According to PET-MAD-S 1.6 (machine-learned potential), Mg2BeTe2Se (space group Cm) has a ΔHf of -0.91 eV atom⁻¹.
According to DFT (PBEsol), ordered In0.6Al0.4P (space group C2/m) ((001) biaxial strain, ε = -2.4%) has a volume of 18.1 A^3/atom.
According to DFT (r2SCAN), In2Ca3O5Se (space group P4/mmm) (remark: without LO-TO splitting) has a highest phonon wavenumber at q = 0 (without LO–TO splitting) of 699 cm⁻¹.
According to r2SCAN+rVV10, C3H5ClN2S (space group P21/c) has a volume of 12.0 A^3/atom.
At the DFT-LDA level, Co2PdFe2Mn (space group P4mm) (remark: doubtful: it includes the strain energy of another functional's geometry) shows a ΔHf of 0.17 eV atom⁻¹.
At the MACE-MPA-0 (machine-learned potential) level, LuHgPb (space group P63/mmc) shows a volume of 26.4 A^3/atom.
At the DFT (r2SCAN) level, MgSiO3 post-perovskite (space group Cmcm) shows a calculated direct gap Eg,dir of 6.023 eV. When MgSiO3 (enstatite, Pbca) is measured, the band gap is 8.8 eV (300 K, normal-incidence specular reflectance).
At the PBEsol+SOC level, ZnEuSbF (space group P4/nmm) (+1.5% [001]/[100] shear strain) shows a magnetic moment per atom of 1.72 μB/atom.
At the MACE-MPA-0 (machine-learned potential) level, Ir3CuRh4Mn4Si4 (space group P-43m) shows a bulk modulus B0 of 210 GPa.
According to vdW-DF2, Rb3K3H4F2 (space group C2) has a ΔHf of -1.23 eV atom⁻¹.
At the DFT (r2SCAN) level, NiPd2Fe (space group P4/mmm) (+2% biaxial strain in the (001) plane, other dimensions held) shows a calculated band gap of 0.00 eV.
According to SevenNet-0 (machine-learned potential), Al4InN2P3 (space group R3m) has a volume of 17.4 A^3/atom.